Computed values

Within r²SCAN, BaPd₂Al₂ (space group No. 129) is found to have an atomic volume of 21.6 Å^3/atom. Within r²SCAN, NaTaWSi₄O₁₄ (space group No. 7) is found to have an atomic volume of 14.0 Å^3/atom.